r²SCAN run on CsCl-type AgCl finished: mass density = 6.08 g/cm³, energy above the lowest-energy combination of other phases = 122 meV atom⁻¹, cohesive energy (E_coh) = 2.60 eV per atom [experiment: AgCl (Fm-3m): cohesive energy = 127 kcal/mol (six-coordinate structure); AgCl (face centered cubic, Fm-3m): density = 5.56 g/cm³]
r²SCAN run on YbTaO4 (space group C2/c) finished: theoretical band gap = 0.9 eV
r²SCAN run on NiAs-type SnIr (space group P63/mmc, no. 194), spin-unpolarized finished: E_form = -0.3 eV per atom
r²SCAN run on NaSbO2 (space group C2/c, no. 15) finished: mass density = 4.75 g/cm³, energy above the lowest-energy combination of other phases = 13 meV atom⁻¹, cohesive energy (E_coh) = 3.94 eV per atom
r²SCAN+rVV10 run on CsHg4P3 (space group P4/mmm) finished: average volume per atom = 26 A^3/atom
PBE run on ilmenite-type MnNiO3 finished: mass density = 5.68 g/cm³, energy above the lowest-energy combination of other phases = -5 meV atom⁻¹, cohesive energy (E_coh) = 4.95 eV per atom
r²SCAN+U fit to orders, Monte Carlo run on Mn2SiO4 (space group Fddd, no. 70), transition: Néel finished: Néel point from a spin-model fit to magnetic orders = 111 K [experiment: Mn2SiO4 (orthorhombic, Pnma): Néel temperature = 50 K]
r²SCAN run on CuNiTh (space group P63/mmc, no. 194) finished: theoretical band gap = 0.0 eV
PBE run on SnPdCa2 (space group Fm-3m, no. 225) finished: mass density = 5.01 g/cm³, cohesive energy (E_coh) = 3.28 eV per atom, DOS at EF = 0.59 per eV per atom
PBE run on MoTiHf (space group P4122, no. 91) finished: average volume per atom = 18 A^3/atom
r²SCAN run on Sn2Ir2La (space group P4/nmm, no. 129) finished: shear modulus μ = 38 GPa, tensile modulus = 104 GPa
r²SCAN+U run on MnCoF5 (space group C2/c, no. 15) finished: E_form = -2.5 eV per atom
r²SCAN+rVV10 run on Th7Sb4Te8 (space group Pm, no. 6) finished: E_form = -1.3 eV per atom
r²SCAN+rVV10 run on CCl4 (space group I-42m, no. 121) finished: average volume per atom = 24 A^3/atom
r²SCAN run on CoFeP2 (space group P21/c, no. 14) finished: mass density = 6.57 g/cm³, energy above the lowest-energy combination of other phases = 4 meV atom⁻¹, cohesive energy (E_coh) = 4.51 eV per atom, DOS at EF = 0.24 per eV per atom
DD-r²SCANH with spin-orbit coupling run on monoclinic double perovskite TaLuSr2O6 finished: minimum direct energy gap less the fundamental gap with the dielectric-dependent hybrid DD-r²SCANH = 0.00 eV
PBEsol, harmonic run on Ra2SrAg3Sb3 (space group P6322), element: Sr finished: lowest zone-centre optic phonon wavenumber calculated with PBEsol (negative when imaginary) = 39 cm⁻¹, highest Γ-point phonon frequency without LO-TO splitting (PBEsol) = 165 cm⁻¹, lowest phonon frequency at cell-doubling q-points (PBEsol, negative if imaginary) = 30 cm⁻¹, largest imaginary phonon frequency from PBEsol (shown as negative, 0 if none) = 0 cm⁻¹, highest phonon frequency calculated with PBEsol = 165 cm⁻¹, average phonon frequency (PBEsol) = 87 cm⁻¹
r²SCAN+rVV10 run on orthorhombic Sb2O3 (space group Pccn, no. 56) finished: mass density = 5.94 g/cm³, energy above the lowest-energy combination of other phases = -35 meV atom⁻¹, cohesive energy (E_coh) = 4.28 eV per atom [experiment: density = 5.67 g/cm³ (valentinite); Sb2O3 (phase not stated): cohesive energy = 4.14 eV per atom (heats of formation)]
r²SCAN run on Th7C3O2 (space group Immm, no. 71) finished: shear modulus μ = 48 GPa, tensile modulus = 121 GPa
r²SCAN+U run on TcCrBa2O6 (space group Fm-3m, no. 225) finished: E_form = -2.6 eV per atom
r²SCAN run on CrNaN2 (space group R-3m, no. 166) finished: total magnetic moment per atom = 0.3 μB/atom
r²SCAN run on Ni6Be3Si (space group P4/mmm) finished: E_form = -0.4 eV per atom
r²SCAN+rVV10 run on VTl3O6 (space group Cm, no. 8) finished: E_form = -1.3 eV per atom
PBE run on AuCuF5 (space group C2/c, no. 15) finished: E_form = -1.3 eV per atom